Computed values

Compound	Space group	Case	Theory	Remark	Result
gadolinium-doped Hf₀.₅Zr₀.₅O₂, monoclinic P21/c polymorph, 6.25% cation-site substitution, 1.56% of O sites vacant as compensation	-	coherent with the (001) plane of the polar phase at -3% biaxial strain, in its own most stable orientation, one SQS supercell (Hf₁₅Zr₁₅Gd₂O₆₃)	r²SCAN+rVV10	-	mean net Bader charge of Gd 2.18 e; mean net Bader charge of Hf 2.70 e; mean net Bader charge of Zr 2.67 e; mean net Bader charge of O -1.35 e
gaseous Mn(nacnac)2	-	nacnac: N,N'-dimethyl-2,4-pentanediiminato	ωB97M-V//PBE0-D3(BJ)	-	energy of the quartet relative to the sextet 85.1 kJ/mol
gas-phase reaction InF2Cl → InF2 + Cl	-	-	PBE0-D3(BJ)	-	In-Cl bond distance to the departing ligand in the reactant complex 2.278 Å; cumulative Wiberg-Mayer bond order of the leaving ligand to the remaining fragment 0.98; relaxed force constant of the bond that breaks 244 N/m; Q_Bader(L), L = leaving ligand, reactant geometry -0.52 e; electronic dissociation energy to unrelaxed fragments 353 kJ mol⁻¹
gaseous AlCl3	-	-	PBE0-D3(BJ)	-	molecular dipole 0.00 D; highest occupied molecular orbital energy -9.40 eV; calculated E_LUMO − E_HOMO 7.90 eV; zero-point energy (ZPE) 12.7 kJ mol⁻¹; standard entropy S° at 298 K 313 J/(mol K)
dissociation of adsorbed NiI₂ into NiI* and I* on Si-terminated NiSi₂(111)	-	-	rev-vdW-DF2	this method puts whole depositions too far uphill	ΔrE for separately adsorbed species -0.42 eV
CH₃NHCH* → CH₃NHC* + H* step on the Ni-terminated δ-Ni₂Si(100) slab (axes b < a < c)	-	-	harmonic transition-state theory on r²SCAN+rVV10//rev-vdW-DF2	the same calculation in rev-vdW-DF2 missed its lab check on barriers	log10(kf/s⁻¹) at 200 °C 7.0; log10(kf/s⁻¹) at 300 °C 8.2; log10(kf/s⁻¹) at 400 °C 9.1; log10(k_rev/s⁻¹) at 300 °C, per site at unit coverages 9.5
rutile TiO₂ with 2 Ti replaced by Al and 1 oxygen vacancy in a supercell of 16 formula units	-	lowest arrangement found, (100) film at -2% biaxial strain, space group Cm, the ideal rutile cell's axes, single domain at 0 K and fixed strain	PBEsol	the same calculation in r2SCAN+rVV10 missed its lab check; the rutile cell can't hold a distortion that may lower it; the cell is polar, so this may be a frozen ferroelectric's response; undoped rutile TiO2 comes out much too soft	smallest principal component of the static permittivity tensor 58.7; middle eigenvalue of the static dielectric tensor 143; maximum principal static relative permittivity 341
one Ca atom on free-standing monolayer 1H-MoS2 with two S vacancies, one in each face and as close as they can be	-	where it lands	r²SCAN+rVV10	-	q_Bader(Ca) 1.49 e; Hirshfeld magnetic moment of Ca 0.00 Bohr magnetons; net magnetic moment (spin) 0 Bohr magnetons; d_min(Ca–S) 2.96 Å; d_min(Ca–Mo) 3.04 Å
NiBa₂Si₃	P6̄2m, no. 189	at the r2SCAN equilibrium geometry	LAK + Boltzmann transport with a constant mean free path	the same calculation in r2SCAN missed its lab check; the mean Hall coefficient's sign depends on the scattering that is assumed; so anisotropic that a polycrystal's value can lie far from the mean	ordinary Hall coefficient R0 at 295 K in a weak field parallel to a (negative for electron-like carriers) -1.64 ×10⁻¹⁰ m³/C; low-field ordinary RH (295 K, H ∥ c) -11.9 ×10⁻¹⁰ m³/C; direction-averaged initial slope dρ_H/dB of the ordinary Hall resistivity at 295 K (negative if electron-like) -5.06 ×10⁻¹⁰ m³/C
aluminum (Al)	Fm3̄m, no. 225	under uniaxial compression along [110], all other stress components relaxed	r2SCAN	past the first instability in r2SCAN	length of the most stretched Al–Al bond at 25% compressive strain 3.157 Å
gaseous Si(NMe2)2(OMe)	-	name: bis(dimethylamido)(methoxo)silicon	ωB97X-D3(BJ)	-	Si Hirshfeld charge 0.34 e; algebraically smallest sum of Hirshfeld atomic charges over one N(CH₃)₂ ligand -0.11 e; highest charge on one dimethylamino ligand from Hirshfeld population analysis -0.08 e; total Hirshfeld charge of the OCH₃ ligand -0.16 e; Hirshfeld spin population ρ_spin(Si) 0.66; lowest spin population on any dimethylamino ligand from Hirshfeld analysis 0.11
layered hexagonal (held flat) GaN with Zn on 12.5% of the cation sites and Mo on 4.17% of the cation sites	-	stress-free, one quasi-random Ga40Zn6Mo2N48 cell	LDA	not checked against measurements	energy relative to the wurtzite-type (B4) structure 358.8 meV per formula unit
amorphous SiO₂ surface at a coverage of 4.1 OH per nm²	-	C atom (in C12H34N4Zr; bonded to 3 H and C; 1.3 Å above the adsorbate-free surface's top heavy atom; one of 3 alike) of reacted Zr(NEtMe)4 (turned into C12H34N4Zr (with H2 from the slab, on O)), surface concentration Γ = 0.69 nm⁻²	r²SCAN ΔSCF on r²SCAN+rVV10 geometries	its lab check passed, but had no case like this; one small patch, and a learned potential made the glass; the surface is metastable, as it has a lower form; other products may be lower	C 1s XPS binding energy referred to the vacuum level of the surface before adsorption and calibrated to a single measured peak 290.63 eV
V_O near the SiO₂/Si₀.₇₅Ge₀.₂₅(110) interface, Si₀.₇₅Ge₀.₂₅ strained to Si	-	site in the amorphous SiO₂ film, 0.6 Å off interface 2, CN = 2 (Si)	r2SCAN	one site in one model; one charge is only metastable; not converged with the cell's size; the same calculation in HSE06 missed its lab check	thermodynamic charge transition level ε(+2/+1) referenced to the Si₀.₇₅Ge₀.₂₅ valence band maximum -0.32 eV; thermodynamic charge transition level ε(+2/0) referenced to the Si₀.₇₅Ge₀.₂₅ valence band maximum -1.64 eV
ordered Hf₀.₅Zr₀.₅O₂	P2₁, no. 4	interstitial Si, ordered alloy	r²SCAN with HSE06 band edges	a lower state may be missing; such peaks were too low in GaN	PL peak position for radiative hole capture by the +2 charge state 1.77 eV
amorphous indium gallium zinc oxide with an atomic ratio of In:Ga:Zn = 1:3:6	-	O atom (bonded to 4 Zn; 3.28 Å from the defect) at interstitial H (charge +1; as a hydroxyl; nearest metals Zn at 2.5 Å, Zn at 2.5 Å, In at 2.7 Å, Ga at 2.9 Å and Zn at 3.0 Å)	r2SCAN	such values missed their lab check; a learned potential made the glass; the structure isn't a minimum in HSE06	¹⁷O NMR quadrupolar coupling parameter C_Q -2.44 MHz; η (EFG) 0.44
amorphous form of InGaZnO₄	-	O atom (bonded to 1 In and 2 Ga; 3.06 Å from the defect) at interstitial H (charge -1; as H on metal; nearest metals Ga at 1.9 Å, In at 1.9 Å, Ga at 3.2 Å, Ga at 3.2 Å and Ga at 3.4 Å)	LAK on r²SCAN geometries	such values missed their lab check; a learned potential made the glass; usually not the lowest form at this charge; includes a lasting rearrangement of the glass	¹⁷O NMR quadrupolar coupling parameter C_Q 4.56 MHz
amorphous Si₃N₄ surface with 4.3 NH₂ nm⁻² and 4.3 NH nm⁻²	-	(cyclopentadienyl)tris(dimethylamido)hafnium adsorbed on a full inhibitor layer of hexafluoroacetylacetone (enol) (bound by Hhfac + NH2* → C5HO2F6* + NH3; 1.7 per nm²), less one molecule per cell,, 1.16 nm² supercell, gas pressure 10 Pa	transition-state theory on rev-vdW-DF2//r²SCAN+rVV10	not checked against measurements; one patch of a glass that a learned potential made; the slab has a lower form; with estimated vibrations	log10(equilibrium coverage) of the molecularly adsorbed species at 250 °C, as a fraction of sites and with reactions neglected -6.8
otherwise clean GaAs(110) surface	-	reaction AsH2* → AsH* + H* (decomposition of an adsorbed fragment; the group's H moves to a surface As atom that is three or more bonds from its site, and its As atom bonds to a surface As atom that is three or more bonds from its site) at two bonded surface atoms (Ga-AsH2 and As-H), 1.35 nm² surface cell	transition-state theory on RPBE//r²SCAN+rVV10	r2SCAN+rVV10 missed its lab check on barriers; a lower path may exist	log10(k/s⁻¹) at 400 °C 1.2; log10(k/s⁻¹) at 550 °C 3.3; log10(k/s⁻¹) at 700 °C 4.8
cyclo-[CH₂CH₂CH₂CH₂CH₂] on Si-terminated TaSi₂(101̄2)	-	-	rev-vdW-DF2	this method missed its lab check	Ead (negative = bound) -0.43 eV; reaction energy of formation from gaseous CH₄ and gaseous H₂ 3.02 eV
AlAs	F-43m	slip by 1/6[11-2] on (111), in the glide set, under 3% tensile strain along the plane's normal, counting the work against that constant stress	LDA on r²SCAN geometries	not checked against measurements	γ_usf with in-plane atomic positions held fixed and relaxation along the plane normal 1232 mJ/m²; γ-surface energy at the full slip vector, atoms relaxed only perpendicular to the slip plane 11.8 mJ/m²
clean GaN(101̄0) surface	-	C atom (in C2H5O; bonded to 3 H and C) of reacted EtOH (split into C2H5O (on Ga) and H (on N)), surface concentration Γ = 1.01 nm⁻²	r²SCAN ΔSCF on r²SCAN+rVV10 geometries	not checked against measurements; other products may be lower	core-level C 1s binding-energy shift (relative to C bonded to 3 H and C in gaseous EtOH) -1.32 eV; initial-state part of the C 1s shift (relative to C bonded to 3 H and C in gaseous EtOH) 0.52 eV; final-state (screening) part of the C 1s shift (relative to C bonded to 3 H and C in gaseous EtOH) -1.84 eV
gaseous V(NEtMe)3	-	name: tris(ethylmethylamido)vanadium	PBE0-D3(BJ)//ωB97X-D3(BJ)	the singlet is spin-contaminated, so the true gap is probably about twice this	triplet-to-singlet electronic energy change 0.45 eV
the gas-phase protolysis WCl6 + HI → WCl5I + HCl	-	-	CCSD(T)//ωB97X-D3(BJ)	the same calculation in ωB97M-V missed its lab check on activation energies; its basis overbinds saddles with such heavy atoms, so the barrier is probably too low	singlet TS enthalpy relative to isolated reactants (T = 298 K) 114.3 kJ mol⁻¹
breakdown of Hf(NH₂)Cl₃ already adsorbed on Hf/N-terminated HfN(100) into HfCl₃* and NH₂*	-	-	rev-vdW-DF2	this method puts whole depositions too far uphill; the program warned about an electronic state	ΔrE for separately adsorbed species 1.43 eV
HfO₂ (amorphous) contacted on both sides by Ti₃AlC(001)	-	O atom (bonded to 3 Hf at 1.98 to 2.27 Å; 4.3 Å into the amorphous HfO2 from the electrode's outer plane) in a stack	PBEsol ΔSCF on r²SCAN geometries	atoms' shifts narrowly missed their lab check; one small model of the interface; the stack's own moments are left out; the shift's zero is unsure by a few tenths of an eV	ΔEB(O 1s) relative to the a-HfO₂ average taken 3–5.5 Å from the metal electrode -0.32 eV; initial-state O 1s binding-energy shift, referenced to the average in the a-HfO₂ at 3–5.5 Å from the metal -0.33 eV; ΔBE(O 1s) from final-state screening (vs. a-HfO₂ average at 3–5.5 Å from the metal) 0.01 eV
adsorbed NH on the Si-terminated (111) surface of CoSi₂ at a preadsorbed Si coverage of 16.1 atoms nm⁻²	-	surface cell area 1.12 nm²	rev-vdW-DF2	this method missed its lab check on clean surfaces	reaction energy of formation from gaseous NH₃ and gaseous H₂ 0.55 eV; change in E_ads with respect to the pristine surface (positive = less strongly bound) 0.26 eV
metal-ferroelectric-metal stack of (111)-oriented Pca2_1 Hf₀.₅Zr₀.₅O₂ and V(111) electrodes at zero bias	-	single-domain ordered-alloy slab with 6 cation planes, bcc vanadium strained to fit it, atomically abrupt interfaces, polarization measured from the cubic fluorite structure	r²SCAN+rVV10	this method missed its lab check; an electrode reconstructed; includes any change in the interface's bonding	switching-induced shift of the electron injection barrier (P away from minus toward the electrode) -0.19 eV; change in electron barrier height on polarisation reversal (away from the electrode minus towards it, rescaled to a thick film) -0.18 eV; effective screening length λ -0.025 Å
gaseous Ru(C4H6)⁻	-	doublet, anion of: (butadiene)ruthenium	ωB97M-V//ωB97X-D3(BJ)	-	Eel(quartet) − Eel(doublet) 0.21 eV
lone Ta atom on a substrate-free pristine 1H-MoTe₂ single layer	-	-	rev-vdW-DF2 on r²SCAN+rVV10 geometries	not checked against measurements; the top is a crossing of two electronic states; assumes that the spin changes freely	energy barrier for passing through the monolayer from its lowest-energy site 4.27 eV
NbIr	P4/mmm	-	r2SCAN	not checked against measurements; the lattice has imaginary phonons at 295 K in one or more functionals	areal ballistic conductance for transport normal to the (001) plane 1.12 ×10¹⁵ S/m²; areal ballistic conductance for transport normal to the (100) plane 1.19 ×10¹⁵ S/m²; areal ballistic conductance for transport normal to the (110) plane 1.32 ×10¹⁵ S/m²; areal ballistic conductance for transport normal to the (101) plane 1.28 ×10¹⁵ S/m²; areal ballistic conductance for transport normal to the (111) plane 1.33 ×10¹⁵ S/m²; orientation-averaged ballistic conductance per unit area 1.27 ×10¹⁵ S/m²
rutile TiO2 with 2 Ga for Ti and 1 O vacancy in 16 formula units	-	lowest arrangement found, stress-free, space group Cm, the ideal rutile cell's axes a ≤ b, single domain at 0 K and fixed strain	PBEsol	the same calculation in r2SCAN+rVV10 missed its lab check; functionals disagree on how polar it is; the cell is polar, so this may be a frozen ferroelectric's response; undoped rutile TiO2 comes out much too soft	smallest principal component of the static permittivity tensor 99.2; middle eigenvalue of the static dielectric tensor 145; maximum principal static relative permittivity 306